compound, case, theory, remark, result
clean C54-TiSi₂(001) surface, "reaction BuSH → SBu* + H* (by S-H scission; BuSH = butanethiol), A = 1.57 nm² per cell", r2SCAN+rVV10, the slab has a lower form, q_Bader of the reacting Ti atom at the transition state 1.33 e; q_Bader of the reacting S atom at the transition state -0.35 e; q_Bader of the reacting H atom at the transition state -0.05 e
amorphous TiO₂ with 4.1 OH per 100 Å² of surface, "reaction C4H12NSi* + H2O → C4H13NOSi + H* at a full inhibitor layer of bis(dimethylamino)dimethylsilane (bound by SiMe2(NMe2)2 + H* → SiC4H12N* + C2H7N; 2.0 per nm²), A = 1.46 nm² per cell", r2SCAN+rVV10, one patch of a glass that a learned potential made, q_Bader of the reacting Ti atom at the transition state 2.34 e; q_Bader of the reacting Si atom at the transition state 3.07 e; q_Bader of the reacting N atom at the transition state -1.49 e; q_Bader of the reacting H atom at the transition state 0.63 e
bare TiN(100), "reaction benzaldehyde → C7H6O* (in which its C bonds to the surface's N), 1.16 nm² cell", r2SCAN+rVV10, -, q_Bader of the reacting Ti atom at the transition state 1.96 e; q_Bader of the reacting N atom at the transition state -1.58 e; q_Bader of the reacting O atom at the transition state -1.24 e; q_Bader of the reacting C atom at the transition state 0.89 e